Simulation summary

Within PBE0-D3(BJ)/SMD//B3LYP-D4, the cleavage by HF with HCl of the Si–O bond of Si(NH2)3–OSiH3, a silicon oxynitride cluster, in aqueous medium (extra explicit H2O: 3, etchant: 1 mol/L, preassociated, mechanism: associative) (remark: this method missed its lab check) is found to have a Gibbs free energy of the reactant complex relative to the separated reactants at 25 °C of -44.6 kJ mol⁻¹, a free energy of the Si–F bond-forming transition state TS1 relative to the isolated reactants at 25 °C of -13.5 kJ mol⁻¹, a relative Gibbs energy of intermediate 1 (adduct, 25 °C, separated reactants = 0) of -102.6 kJ mol⁻¹, a G(TS2) − ΣG(isolated reactants) for the Si–O bond-forming step at 25 °C of -67.7 kJ mol⁻¹, a relative free energy at 25 °C of the adduct formed as the second intermediate, with the sum of the isolated reactants set to zero of -81.2 kJ mol⁻¹ and a relative Gibbs energy of intermediate 3 (adduct, 25 °C, separated reactants = 0) of -77.6 kJ mol⁻¹.
the aqueous cleavage of the Si-C bond of Si(OH)F2-CH2SiH3 (a cluster model of SiC or SiCO) by water (helped by ethylenediamine) (3 additional explicit H₂O, etchant at 1 mol L⁻¹, associative reaction path) was studied in ωB97M-V/C-PCM//B3LYP-D4 (remark: this method missed its lab check), where its Gibbs free energy of the reactant complex relative to the separated reactants at 25 °C equals -7.8 kJ mol⁻¹, its free energy of TS1 (Si–O formation with H transfer) relative to the isolated reactants at 25 °C equals 38.9 kJ mol⁻¹, its G(adduct intermediate) − G(separated reactants) at 25 °C equals -15.4 kJ mol⁻¹, its TS2 free energy relative to the reactants at infinite separation (Si-C breaking, transfer of 2 H, T = 25 °C) equals 123.0 kJ mol⁻¹ and its product-complex free energy at 25 °C, referenced to the free reactants equals -86.9 kJ mol⁻¹.
Within r2SCAN-D4/SMD//B3LYP-D4, the oxidative attack of H2SO5 on the Si–Ge bond of the SiH3–GeH3 cluster model of SiGe in water (3 extra explicit H2O, preassociated etchant at 1 mol/L, concerted oxidation) (remark: this method missed its lab check) is found to have a Gibbs free energy of the reactant complex relative to the separated reactants at 25 °C of 29.2 kJ mol⁻¹, a ΔG‡ (separated-reactant reference), Si-O and Ge-O formation with Si-Ge and O-O rupture and 2 H transfers, 25 °C of 90.5 kJ mol⁻¹ and a product-complex free energy at 25 °C, referenced to the free reactants of -407.6 kJ mol⁻¹.
Within LC-ωPBE-D3(BJ)/SMD//B3LYP-D4, the aqueous cleavage of the Si-Si bond of Si(OH)F-Si on an edge of a ten-atom silicon cage capped with H, as on a (100) face (a cluster model of silicon), by F⁻ with NH4⁺ (extra explicit H2O: 3, etchant: 1 mol/L, preassociated, mechanism: associative) (remark: this method missed its lab check) is found to have a Gibbs free energy of the reactant complex relative to the separated reactants at 25 °C of 14.4 kJ mol⁻¹, a relative Gibbs energy of intermediate 1 (adduct, 25 °C, separated reactants = 0) of 4.7 kJ mol⁻¹, a ΔG(separated reactants → TS2) for Si–Si bond cleavage at 25 °C of 50.8 kJ mol⁻¹, a Gibbs free energy of the second intermediate (bond cleaved, new group on the central atom) relative to the separated reactants at 25 °C of 43.5 kJ mol⁻¹, a ΔG‡ for H transfer via TS3 measured from the separated reactants at 25 °C of 41.2 kJ mol⁻¹ and a product-complex free energy at 25 °C, referenced to the free reactants of -58.3 kJ mol⁻¹.
the aqueous oxidation of the Si-Si bond of Si(OH)-Si at a corner of a ten-atom cage cut from silicon and capped with H, as on a (111) face (a cluster model of silicon) by ClO⁻ (3 further explicit waters, etchant at 1 mol/L, one-step oxidation) was studied in PBE0-D3(BJ)/SMD//B3LYP-D4 (remark: this method missed its lab check), where its Gibbs free energy of the reactant complex relative to the separated reactants at 25 °C equals 9.9 kJ mol⁻¹, its Gibbs energy of the transition state relative to the separated reactants (2 Si-O bonds form, Si-Si breaks and O-Cl breaks, 25 °C) equals 42.7 kJ/mol and its product-complex free energy at 25 °C, referenced to the free reactants equals -436.9 kJ mol⁻¹.
the cleavage of the Si-N bond in Si(NH2)3-NH2 (a Si3N4 model cluster) by aqueous F⁻ (A-type (associative) path, +1 explicit H2O, 1 M etchant) was studied in DLPNO-CCSD(T)/CBS//B3LYP-D4 plus ωB97M-V/SMD solvation (remark: this method missed its lab check; with so few waters the separated reactants lie too high, so the etchant seems too reactive), where its Gibbs free energy of the reactant complex relative to the separated reactants at 25 °C equals 19.3 kJ mol⁻¹, its free energy of the Si–F bond-forming transition state TS1 relative to the isolated reactants at 25 °C equals 46.8 kJ mol⁻¹, its relative Gibbs energy of intermediate 1 (adduct, 25 °C, separated reactants = 0) equals 23.1 kJ mol⁻¹, its ΔG(separated reactants → TS2) at 25 °C (H transfer) equals 28.0 kJ mol⁻¹, its relative free energy at 25 °C of the adduct formed as the second intermediate, with the sum of the isolated reactants set to zero equals 24.3 kJ mol⁻¹ and its G_rel of the 3rd TS (Si-N bond-breaking step, T = 25 °C, zero at isolated reactants) equals 54.7 kJ mol⁻¹.
Within PBE0-D3(BJ)/SMD//B3LYP-D4, Si–Ge bond scission in aqueous SiH2(OH)-GeH3, a molecular model of SiGe, by H2O with the aid of NH3 (3 additional explicit H₂O, etchant at 1 mol L⁻¹, associative reaction path) (remark: this method missed its lab check) is found to have a Gibbs free energy of the reactant complex relative to the separated reactants at 25 °C of 9.7 kJ mol⁻¹, a free energy of TS1 (Si–O formation with H transfer) relative to the isolated reactants at 25 °C of 42.6 kJ mol⁻¹, a relative Gibbs energy of intermediate 1 (adduct, 25 °C, separated reactants = 0) of 38.9 kJ mol⁻¹, a Gibbs free energy change ΔG on going from the separated reactants to the second TS (Si–Ge scission) at 25 °C of 44.1 kJ mol⁻¹, a Gibbs free energy of the second intermediate (bond cleaved, new group on the central atom) relative to the separated reactants at 25 °C of 6.0 kJ mol⁻¹ and a ΔG‡ for H transfer via TS3 measured from the separated reactants at 25 °C of 17.0 kJ mol⁻¹.
Within r2SCAN-D4/SMD//B3LYP-D4, cleavage of the Ga–O bond of Ga(OH)2(H2O)–OSi(OH)3, a molecular model of gallium silicate, by H2O2 in aqueous solution with retention of the O–O linkage (1 M etchant, 3 more waters treated explicitly, bond from the metal to the incoming group forms first) (remark: this method missed its lab check; includes the metal's uptake of water; the metal may hold too few waters; forms with a further bridge, which can be much lower, were left out) is found to have a Gibbs free energy of the reactant complex relative to the separated reactants at 25 °C of -22.7 kJ mol⁻¹, a free energy of the Ga–O bond-forming transition state TS1 relative to the isolated reactants at 25 °C of 0.2 kJ mol⁻¹, a Gibbs free energy of the first intermediate (bond intact, new non-water ligand on the metal) relative to the separated reactants at 25 °C of -5.8 kJ mol⁻¹, a Gibbs energy ΔG at 25 °C of transition state 2 (2 hydrogen transfers) referenced to infinitely separated reactants of -3.8 kJ mol⁻¹, a free energy of intermediate 2, with the bond unbroken and a new non-aqua ligand on the metal centre, relative to the isolated reactants at 25 °C of -14.8 kJ mol⁻¹ and a relative free energy of TS3 (2 H transfers, 25 °C, isolated reactants = 0) of 6.8 kJ mol⁻¹.